Calculated properties

SevenNet-l3i5 (machine-learned potential) run on tetragonal Ba2AgLiTe2F2 (space group P-4m2) finished: softest optical mode frequency at q = 0 (negative if unstable) = 42.32 1/cm
SevenNet-0 (machine-learned potential) run on tetragonal FeCoIn (space group I4mm) (remark: doubtful: it relaxed to a cell whose proportions differ from the given one's by over 8%) finished: softest optical mode frequency at q = 0 (negative if unstable) = 115.6 1/cm
GGA-PBEsol run on tetragonal Ta2AuNiCu2In2 (space group P-4m2) finished: softest optical mode frequency at q = 0 (negative if unstable) = 40.73 1/cm
r2SCAN+D3(BJ) run on triclinic C8H7BrO2Ru (space group P-1), under 6 GPa pressure finished: softest optical mode frequency at q = 0 (negative if unstable) = 62.64 1/cm
MACE-MPA-0 (machine-learned potential) run on orthorhombic In3PAs2 (space group Immm) finished: softest optical mode frequency at q = 0 (negative if unstable) = 48.73 1/cm
MACE-MPA-0 (machine-learned potential) run on tetragonal BaCuAs (space group I4_1md) finished: softest optical mode frequency at q = 0 (negative if unstable) = 60.71 1/cm
PET-OMat-S (machine-learned potential) run on tetragonal Cd7STe6 (space group I-4m2) finished: softest optical mode frequency at q = 0 (negative if unstable) = 24.49 1/cm
MACE-MPA-0 (machine-learned potential) run on tetragonal WCo3CuAl3 (space group P4mm) finished: softest optical mode frequency at q = 0 (negative if unstable) = 78.78 1/cm
MACE-MPA-0 (machine-learned potential) run on tetragonal Fe2Ni9Pb (space group P4/mmm) finished: softest optical mode frequency at q = 0 (negative if unstable) = 76.46 1/cm
MACE-MPA-0 (machine-learned potential) run on tetragonal TiAg2Al (space group P4/mmm) finished: softest optical mode frequency at q = 0 (negative if unstable) = 84.16 1/cm
GGA-PBEsol run on tetragonal CoNi2Ga (space group P4/mmm) finished: softest optical mode frequency at q = 0 (negative if unstable) = 163.1 1/cm
GGA-PBEsol run on cubic Nb6MnAl (space group Pm-3) finished: softest optical mode frequency at q = 0 (negative if unstable) = 140.8 1/cm
EAM (force field) run on monoclinic TaAl6 (space group C2/m) finished: softest optical mode frequency at q = 0 (negative if unstable) = 53.73 1/cm
GGA-PBEsol run on hcp Cd (space group P63/mmc), at 3 GPa finished: softest optical mode frequency at q = 0 (negative if unstable) = 48.11 1/cm
MACE-MPA-0 (machine-learned potential) run on tetragonal La2BiAs (space group P4/mmm) finished: softest optical mode frequency at q = 0 (negative if unstable) = 52.84 1/cm
GGA-PBEsol run on trigonal ordered Ga0.5Al0.5As0.75Sb0.25 (space group P3m1) finished: softest optical mode frequency at q = 0 (negative if unstable) = 40.00 1/cm
GGA-PBEsol run on Mn8N (space group Fm-3m) (remark: doubtful) finished: softest optical mode frequency at q = 0 (negative if unstable) = 117.9 1/cm
HSE run on orthorhombic ordered TaGa0.75Al0.25 (space group Pmm2) finished: softest optical mode frequency at q = 0 (negative if unstable) = 33.01 1/cm
WC run on cubic NiSi2 (nickel disilicide) (space group Fm-3m), ε_biax = -0.75% in the (001) plane finished: softest optical mode frequency at q = 0 (negative if unstable) = 314.4 1/cm
SevenNet-0 (machine-learned potential) run on monoclinic Ir2P5O12 (space group C2/m) finished: softest optical mode frequency at q = 0 (negative if unstable) = -217.3 1/cm
SevenNet-l3i5 (machine-learned potential) run on hexagonal EuCu (space group P6_3/mmc) finished: softest optical mode frequency at q = 0 (negative if unstable) = 13.26 1/cm
GGA-PBEsol run on trigonal Sn3SeTe2 (space group P-3m1), -0.5% [0001] uniaxial strain finished: softest optical mode frequency at q = 0 (negative if unstable) = 27.06 1/cm
PET-OMat-S (machine-learned potential) run on tetragonal Sr2AuPd3Ga4 (space group P-4m2) finished: softest optical mode frequency at q = 0 (negative if unstable) = 30.32 1/cm
GFN1-xTB (tight binding) run on tetragonal HfPt8 (space group I4/mmm) finished: softest optical mode frequency at q = 0 (negative if unstable) = 61.56 1/cm